{"compound": "bare W(110)", "system": "F atom (bonded to 2 W of the surface) of reacted NF3 (split into N (on W) and 3 × F (on W)), coverage 0.88 per nm²", "method": "r2SCAN ΔSCF on r2SCAN+rVV10 geometries", "remark": "not checked against measurements; other products may be lower", "core-level F 1s binding-energy shift (relative to F bonded to N in gaseous NF3, after adding the adsorbate-free surface's work function) [eV]": -5.59, "initial-state part of the F 1s shift (relative to F bonded to N in gaseous NF3, after adding the adsorbate-free surface's work function) [eV]": -1.77, "final-state (screening) part of the F 1s shift (relative to F bonded to N in gaseous NF3, after adding the adsorbate-free surface's work function) [eV]": -3.82}
{"compound": "reaction PCl5(g) + e⁻ → PCl4⁺(g) + Cl⁻(g) + e⁻", "method": "r2SCAN-D4//ωB97X-D3(BJ)", "remark": "not checked against measurements", "thermochemical threshold energy at 0 K [eV]": 5.70}
{"compound": "hydrogen-terminated silicon (111) with one Si-H bond per top-layer atom", "system": "etch step (*Si)3Si• + FNO(g) → (*Si)3SiF + NO(g) (the dangling bond taking F from FNO), cell area 1.15 nm²", "method": "HSE06-D3(BJ)//r2SCAN+rVV10", "remark": "its k-points omit Γ, so the gap may be too wide", "computed gap of the thin slab with its surface states (before the step) [eV]": 1.49, "highest occupied level of the slab (before the step, relative to vacuum) [eV]": -5.30, "lowest unoccupied level of the slab (before the step, relative to vacuum) [eV]": -3.80}
{"compound": "amorphous InGaZnO4", "system": "O atom (neighbours Ga at 1.77 Å (which has 3 O), Ga at 1.88 Å (5 O), Zn at 2.00 Å (4 O); 3.02 Å from the defect) at an O vacancy (charge +1; the missing O was bonded to 2 Ga and 1 Zn; nearest metals Ga at 1.8 Å, Ga at 1.8 Å, Zn at 2.4 Å, Ga at 3.9 Å and In at 3.9 Å)", "method": "HSE06 on r2SCAN geometries", "remark": "not checked against measurements; a learned potential made the glass; this form is never the stable one in HSE06", "isotropic ¹⁷O hyperfine coupling [MHz]": -24.5, "principal ¹⁷O hyperfine value (smallest in size) [MHz]": -11.7, "principal ¹⁷O hyperfine value (middle in size) [MHz]": -12.0, "principal ¹⁷O hyperfine value (largest in size) [MHz]": -49.9}
{"compound": "Mo_3 cluster on the clean α-MoO3(010) surface", "system": "most stable three-dimensional or standing geometry", "method": "r2SCAN+rVV10", "remark": "an atom lies within the surface", "shortest Mo-Mo distance within the cluster [Å]": 2.40, "shortest distance to a surface O atom [Å]": 1.93, "net Bader charge on the cluster [e]": 4.00, "net Hirshfeld spin moment on the cluster [μB]": 0.0, "adhesion energy against the free cluster frozen in this shape (positive if bound) [eV]": 11.61}
{"compound": "isolated system of one neutral sodium atom and one neutral manganese atom", "system": "lowest electronic state found, unrestricted calculation", "method": "scalar-relativistic r2SCAN", "remark": "spin-contaminated, so the true ground state's may differ", "net number of unpaired spins (2.4 Å apart)": 4}
{"compound": "Ce:Hf0.5Zr0.5O2 in the antipolar Pbca phase, 6.25 cation% Ce", "system": "-2% biaxial strain relative to the polar phase's (001) plane, lowest-energy orientation for this phase, one Hf15Zr15Ce2O64 SQS cell", "method": "HSE06 on r2SCAN+rVV10 geometries", "remark": "not checked against measurements", "energy relative to the polar Pca21 film [meV per formula unit]": -38.6}
{"compound": "one Sn atom on a free-standing 1H-WSe2 sheet with an O impurity on one Se site of the upper surface", "system": "at the highest point of the minimum-energy path through the sheet", "method": "r2SCAN+rVV10", "deformation energy of the sheet [eV]": 7.11}
{"compound": "bare cubic TaN(100), distorted", "system": "surface Ta atom (bonded to 5 N, and to C of the adsorbate; 0.6 Å below the adsorbate-free surface's top heavy atom; one of 3 alike) beside intact adsorbed aniline, coverage 0.65 per nm²", "method": "r2SCAN on r2SCAN+rVV10 geometries", "remark": "the thin slab distorts; the surface is metastable, as it has a lower form", "Bader charge of Ta (ground state) [e]": 1.94, "Bader charge of Ta (with the core hole, counting its charge) [e]": 1.42, "range of the initial-state Ta 4f7/2 shifts over the like atoms (highest less lowest) [eV]": 0.11}
{"compound": "single Y atom on suspended graphene with one C vacancy and N substituted at all 3 rim sites", "method": "rev-vdW-DF2 on r2SCAN+rVV10 geometries", "remark": "not checked against measurements; the highest hop lies on one face, not in the crossing; leaving the opening costs more", "barrier to pass through the sheet from where it lands [eV]": 3.22}
{"compound": "RhCl(PF3) on N-precovered Rh(111) (6.0 N/nm²)", "system": "supercell area of 1.01 nm²", "method": "rev-vdW-DF2", "remark": "the layer has a lower arrangement that the search missed", "shortest bond from adsorbate Rh to surface Rh [Å]": 2.60, "shortest bond from adsorbate Cl to surface Rh [Å]": 2.40, "Rh-Cl bond length within the adsorbate [Å]": 2.35, "Rh-P bond length within the adsorbate [Å]": 2.17, "longest F-P bond length within the adsorbate [Å]": 1.58}
{"compound": "wurtzite zinc monoxide", "space_group": "P63mc", "system": "Pb on the Zn site (Pb_Zn), charge 0, atom: O with 4 Zn at 1.98 to 2.00 Å, 3.3 Å from the defect", "method": "r²SCAN", "Bader charge of O (ground state) [e]": -1.28, "change in the Bader charge of O (from the perfect crystal) [e]": -0.01}
{"compound": "free-standing (101) slab of polar orthorhombic (Pca21) ZrO2 with 8 cation layers", "system": "c-axis polarization, 1×2 surface periodicity, positive face gaining and negative face losing 1 O²⁻ per 74 Å²", "method": "r2SCAN+rVV10", "remark": "not checked against measurements", "spacing between cation layers 7 and 8 (counted from the polarization's positive face) [Å]": 1.677}
{"compound": "baddeleyite-type hafnium(IV) oxide", "system": "As on the Hf site (As_Hf), most stable geometry for each charge state", "method": "HSE", "remark": "not checked against measurements", "lowest principal value of the elastic dipole (positive if it expands the crystal) (charge +1, Fermi level at the valence band top) [eV]": -18.8, "middle principal value of the elastic dipole (positive if it expands the crystal) (charge +1, Fermi level at the valence band top) [eV]": -5.5, "highest principal value of the elastic dipole (positive if it expands the crystal) (charge +1, Fermi level at the valence band top) [eV]": 3.9}
{"compound": "amorphous Al2O3 with 7.2 OH per nm²", "system": "full inhibitor layer of ethanethiol (bound by EtSH + OH* → C2H5S* + H2O), 1.11 nm² cell, 4.5 molecules per nm²", "method": "r2SCAN+rVV10", "remark": "one patch of a glass that a learned potential made; the full layer is unfavourable at 200 °C and 100 Pa; the slab has a lower form", "highest occupied level of the slab (relative to vacuum) [eV]": -5.41, "lowest unoccupied level of the slab (relative to vacuum) [eV]": -2.35}
{"compound": "clean Cu(111)", "system": "reaction [C8H20NSi]* + Hf(NMe2)4 → NMe2* + [C8H20NSi]Hf(NMe2)3* (Hf(NMe2)4 = tetrakis(dimethylamido)hafnium) at a full inhibitor layer of butyl(dimethylamino)dimethylsilane (bound by SiMe2(nBu)(NMe2) → SiC8H20N* + ½ H2; 1.3 per nm²), surface cell area 1.48 nm²", "method": "optB88-vdW//r2SCAN+rVV10", "remark": "not checked against measurements; from a constrained structure, not a true saddle", "transition-state energy (relative to the separated reactants) [eV]": 1.01, "activation barrier (from the adsorbed state) [eV]": 2.10}
{"compound": "ordered Sc0.125Al0.875N", "space_group": "Cm", "system": "O interstitial defect (O_i), ordered alloy", "method": "DD-RSH-CAM", "remark": "a lower state may be missing; the carriers may be the host's own; a charge may not be stable; this method missed its lab check", "transition level above valence band (+2/+1) [eV]": 0.57, "transition level below conduction band (+2/+1) [eV]": 5.44}
{"compound": "intermediate in the aqueous oxidation of the Si-Si bond of Si(SiH3)F2-SiH3 (a cluster model of silicon) by H2SO5", "system": "3 further explicit waters, etchant at 1 mol/L, its parts already together, multistep oxidation; at this point: adduct", "method": "B3LYP-D4/C-PCM", "Si-Si distance (bond to the leaving group) [Å]": 2.366, "Si-O distance (new bond) [Å]": 1.917, "angle between the new bond and the bond to the leaving group [degrees]": 85}
{"compound": "gas-phase dissociative electron attachment e⁻ + RhCp(CO)(SMe2) → Rh(CO)(SMe2) + Cp⁻", "method": "B2GP-PLYP-D3(BJ)//ωB97X-D3(BJ)", "remark": "not checked against measurements", "thermochemical threshold energy at 0 K [eV]": 1.81}
{"compound": "alpha-quartz silicon(IV) oxide", "system": "N interstitial defect (N_i)", "method": "HSE", "remark": "a lower state may be missing; a further charge may be stable; this method missed its lab check", "lowest stable charge [e]": -3}
{"compound": "bcc Mo(100) with one surface Mo vacancy per cell", "system": "159 Å² surface cell", "method": "PBEsol + Boltzmann transport", "remark": "the same calculation in r2SCAN missed its lab check; the bare face reconstructs in this cell", "diffuseness 1 - p of electron scattering (share of drift momentum lost, 0 if specular)": 0.723, "added resistivity times thickness per surface of a thick film [μΩ cm nm]": 8.86, "diffuse-scattering cross-section per defect [Å²]": 15.9, "rise in resistivity times thickness over the clean surface's, scaled to one defect per nm² [μΩ cm nm]": 1.95}
{"compound": "Si-on-Al substitutional defect at a CsCl-type RuAl Σ5 (310)[001] symmetric tilt CSL boundary", "system": "GB solute coverage = 1.18 atoms nm⁻²", "method": "PBEsol + Landauer transport", "remark": "the same calculation in r2SCAN missed its lab check on pure metals' clean boundaries; may not be converged", "specific resistance added to the clean boundary's [fΩ m²]": 0.070, "specific resistance [fΩ m²]": 2.32, "mean electron reflection probability [%]": 75.3, "Landauer conductance per area [×10¹⁵ S/m²]": 0.3248}
{"compound": "vacant oxygen site near the boundary between amorphous Al2O3 and the (-201) face of β-phase Ga2O3", "system": "distance to interface 2 = 3.4 Å, in a-Al2O3, Al coordination number 3", "method": "HSE", "remark": "one site in one model; a nearby site is lower; a lower state of another sort isn't counted; a lower structure may be missing; this method missed its lab check", "effective correlation energy U (charge +1) [eV]": -0.95}
{"compound": "gas-phase ligand-exchange intermediate (reactants NbF5 + Al(CH3)3, products Nb(CH3)F4 + Al(CH3)2F)", "system": "on the singlet surface, new bonds made with the old ones still present", "method": "ωB97X-D3(BJ)", "entropy at 298 K and 1 bar relative to the separated reactants [J/(mol K)]": -179.6, "total Hirshfeld charge on the first reactant's atoms [e]": -0.07}
{"compound": "ZnO:Ta (P6₃mc) with [Ta] = 8.8×10²⁰ cm⁻³ (2.08% of Zn sites)", "system": "periodically repeated neutral impurity with 3m point symmetry, at the pure host's r2SCAN lattice constants, SOC not included", "method": "LAK on r2SCAN geometries", "remark": "not checked against measurements", "computed band gap of the undoped host [eV]": 1.462}
{"compound": "anatase TiO2 co-doped with 1 In and 1 Ta on Ti sites per 8 formula units", "system": "energetically most favorable arrangement found, stress-free (P-42m), referred to the ideal anatase cell with a ≤ b", "method": "DFT-LDA", "remark": "the same calculation in r2SCAN+rVV10 missed its lab check; functionals disagree on whether it's polar; its symmetry isn't settled", "soft-mode frequency along a [cm-1]": 77, "soft-mode frequency along b [cm-1]": 77, "soft-mode frequency along c [cm-1]": 325, "soft-mode share of the ionic permittivity along a": 0.54, "soft-mode share of the ionic permittivity along b": 0.54, "soft-mode share of the ionic permittivity along c": 0.41}
{"compound": "Gd:Hf0.5Zr0.5O2 in the antipolar Pbca phase, 6.25 cation% Gd, with compensating V_O on 1.56% of O sites", "system": "+2% biaxial strain relative to the polar phase's (111) plane, lowest-energy orientation for this phase, one Hf15Zr15Gd2O63 SQS cell", "method": "GGA-PBEsol", "remark": "not checked against measurements", "energy relative to the polar Pca21 film [meV per formula unit]": -7.2}
{"compound": "Si–N bond cleavage by HF together with H3O⁺ in the silicon nitride cluster model Si(NH2)3-N(SiH3)2 in aqueous solution", "system": "extra explicit H2O: 3, etchant: 1 mol/L, preassociated, mechanism: associative", "method": "ωB97M-V/SMD//B3LYP-D4", "remark": "this method missed its lab check", "Gibbs energy of the fourth intermediate relative to the separated reactants (adduct, 25 °C) [kJ/mol]": -162.5, "Gibbs energy of the fifth transition state relative to the separated reactants (2 H transfers, 25 °C) [kJ/mol]": -77.7, "Gibbs energy of the fifth intermediate relative to the separated reactants (adduct, 25 °C) [kJ/mol]": -98.0, "Gibbs energy of the sixth transition state relative to the separated reactants (Si-N breaks, 25 °C) [kJ/mol]": -90.6, "Gibbs energy of the product complex relative to the separated reactants (25 °C) [kJ/mol]": -190.9}
{"compound": "gas-phase reaction Si3H8 → SiH2(SiH3) + SiH3", "method": "PBE0-D3(BJ)", "Si-Si distance to the leaving ligand in the reactant [Å]": 2.338, "total Wiberg-Mayer bond order to the leaving ligand": 1.00, "relaxed force constant of the bond that breaks [N/m]": 167, "electronic dissociation energy to unrelaxed fragments [kJ/mol]": 319}
{"compound": "gas-phase reaction RuCp(dmpd) + NH3 → RuCp(NH2) + Hdmpd", "system": "dmpd: 2,4-dimethylpentadienyl", "method": "transition-state theory on ωB97M(2)//PBE0-D3(BJ)", "remark": "not checked against measurements; the saddle lies below the separated products; the barrier from the reactants' complex may be much higher", "log10 of the rate per molecule in s⁻¹ under 100 Pa of the co-reactant (200 °C)": -16.4, "log10 of the rate per molecule in s⁻¹ under 100 Pa of the co-reactant (300 °C)": -11.8, "log10 of the rate per molecule in s⁻¹ under 100 Pa of the co-reactant (400 °C)": -8.6}
{"compound": "an isolated pair of neutral C and Mg atoms", "system": "lowest electronic state found, relative to the separate atoms", "method": "scalar-relativistic LDA", "remark": "not checked against measurements", "interaction energy (0.07 Å apart) [eV]": 9403.7, "interaction energy (0.1 Å apart) [eV]": 5596.9, "interaction energy (0.125 Å apart) [eV]": 3927.9, "interaction energy (0.15 Å apart) [eV]": 2891.5, "interaction energy (0.2 Å apart) [eV]": 1745.6, "interaction energy (0.25 Å apart) [eV]": 1160.0}
{"compound": "Sc-doped (10-12)[1-210] symmetric tilt grain boundary in hcp Ru", "system": "substitutional at Ru site, 5.84 solute atoms/nm²", "method": "r²SCAN", "shortest Sc-Ru distance [Å]": 2.66, "shortest Sc-Sc distance [Å]": 2.70, "Bader charge of the Sc solute [e]": 1.42, "expansion normal to the boundary, relative to the clean one [Å]": 0.24}